{"compound": "rhombohedral Ba2CuAl", "space_group": "No. 160", "method": "r²SCAN+rVV10", "ρλ along the worst axis [×10⁻¹⁶ Ω m²]": 40.8, "transport spin polarization P_t [%]": 1}
{"compound": "orthorhombic HgPdRh2O6", "space_group": "No. 65", "method": "DFT-r2SCAN", "ρλ along the worst axis [×10⁻¹⁶ Ω m²]": 48.4, "transport spin polarization P_t [%]": -18}
{"compound": "orthorhombic TiNbMo", "space_group": "No. 42", "method": "DFT-r2SCAN", "ρλ along the worst axis [×10⁻¹⁶ Ω m²]": 8.83}
{"compound": "orthorhombic CaSc5In6", "space_group": "No. 71", "method": "DFT-r2SCAN", "ρλ along the worst axis [×10⁻¹⁶ Ω m²]": 25.6}
{"compound": "Ir3Zn4", "space_group": "P63/m", "method": "DFT-r2SCAN", "ρλ along the worst axis [×10⁻¹⁶ Ω m²]": 20.5}
{"compound": "Y2RhBi", "space_group": "P21/m", "method": "r²SCAN+rVV10", "ρλ along the worst axis [×10⁻¹⁶ Ω m²]": 149}
{"compound": "orthorhombic Nb6PtC4", "space_group": "No. 63", "method": "DFT-r2SCAN", "ρλ along the worst axis [×10⁻¹⁶ Ω m²]": 31.7}
{"compound": "tetragonal YCuZnSi2", "space_group": "No. 119", "method": "DFT-r2SCAN", "ρλ along the worst axis [×10⁻¹⁶ Ω m²]": 22.8}
{"compound": "orthorhombic La5CoZn2", "space_group": "No. 55", "method": "DFT-r2SCAN", "ρλ along the worst axis [×10⁻¹⁶ Ω m²]": 39.9}
{"compound": "SrPdPt2Si2", "space_group": "P-3m1", "method": "DFT-r2SCAN", "ρλ along the worst axis [×10⁻¹⁶ Ω m²]": 98.2}
{"compound": "tetragonal Ca2Au4Zn3Ge", "space_group": "No. 115", "method": "DFT-r2SCAN", "ρλ along the worst axis [×10⁻¹⁶ Ω m²]": 30.6}
{"compound": "orthorhombic YZnAl2", "space_group": "No. 63", "method": "DFT-r2SCAN", "ρλ along the worst axis [×10⁻¹⁶ Ω m²]": 36.9}
{"compound": "tetragonal Sr2NiIn2Sn4", "space_group": "No. 139", "method": "DFT-r2SCAN", "ρλ along the worst axis [×10⁻¹⁶ Ω m²]": 25.1}
{"compound": "hexagonal La6MnBi2", "space_group": "No. 189", "method": "r²SCAN+rVV10", "ρλ along the worst axis [×10⁻¹⁶ Ω m²]": 62.3, "transport spin polarization P_t [%]": 58}
{"compound": "Ca4Au3In", "space_group": "Pmmm", "method": "DFT-r2SCAN", "ρλ along the worst axis [×10⁻¹⁶ Ω m²]": 21.1}
{"compound": "orthorhombic ZrPt2Cu", "space_group": "No. 59", "method": "DFT-r2SCAN", "ρλ along the worst axis [×10⁻¹⁶ Ω m²]": 26.3}
{"compound": "tetragonal Hf4Co4Ge7", "space_group": "No. 139", "method": "DFT-r2SCAN", "ρλ along the worst axis [×10⁻¹⁶ Ω m²]": 42.0}
{"compound": "CuGaAl2", "space_group": "Cmcm", "method": "DFT-r2SCAN", "ρλ along the worst axis [×10⁻¹⁶ Ω m²]": 10.6}
{"compound": "trigonal LaSc2O2N", "space_group": "No. 164", "method": "DFT-r2SCAN", "ρλ along the worst axis [×10⁻¹⁶ Ω m²]": 34.1}
{"compound": "tetragonal Pu2Pt4GaSi3", "space_group": "No. 115", "method": "DFT-r2SCAN", "ρλ along the worst axis [×10⁻¹⁶ Ω m²]": 41.5}
{"compound": "tetragonal Y5IrCu4", "space_group": "No. 123", "method": "DFT-r2SCAN", "ρλ along the worst axis [×10⁻¹⁶ Ω m²]": 20.4}
{"compound": "orthorhombic TiV2Sb", "space_group": "No. 40", "method": "DFT-r2SCAN", "ρλ along the worst axis [×10⁻¹⁶ Ω m²]": 20.5}
{"compound": "tetragonal manganese aluminum boride", "space_group": "No. 127", "method": "DFT-r2SCAN", "ρλ along the worst axis [×10⁻¹⁶ Ω m²]": 84.5}
{"compound": "orthorhombic LaIrAl", "space_group": "No. 62", "method": "DFT-r2SCAN", "ρλ along the worst axis [×10⁻¹⁶ Ω m²]": 31.8}
{"compound": "monoclinic Pd8SiSb2", "space_group": "No. 12", "method": "DFT-r2SCAN", "ρλ along the worst axis [×10⁻¹⁶ Ω m²]": 31.6}
{"compound": "orthorhombic Sc4Ga3Al", "space_group": "No. 25", "method": "DFT-r2SCAN", "ρλ along the worst axis [×10⁻¹⁶ Ω m²]": 28.7, "transport spin polarization P_t [%]": 16}
{"compound": "monoclinic Lu2Cr2C3", "space_group": "No. 12", "method": "DFT-r2SCAN", "ρλ along the worst axis [×10⁻¹⁶ Ω m²]": 59.0}
{"compound": "tetragonal LaSc2Mg", "space_group": "No. 99", "method": "DFT-r2SCAN", "ρλ along the worst axis [×10⁻¹⁶ Ω m²]": 57.5, "transport spin polarization P_t [%]": 20}
{"compound": "orthorhombic Sr3Pd2Zn", "space_group": "No. 62", "method": "DFT-r2SCAN", "ρλ along the worst axis [×10⁻¹⁶ Ω m²]": 41.5}
{"compound": "orthorhombic WMo2", "space_group": "No. 65", "method": "DFT-r2SCAN", "ρλ along the worst axis [×10⁻¹⁶ Ω m²]": 8.18}
{"compound": "triclinic KLiAg2Cl6", "space_group": "No. 1", "method": "r²SCAN+rVV10", "ρλ along the worst axis [×10⁻¹⁶ Ω m²]": 735}
{"compound": "orthorhombic MnZn5", "space_group": "No. 65", "method": "DFT-r2SCAN", "ρλ along the worst axis [×10⁻¹⁶ Ω m²]": 19.7}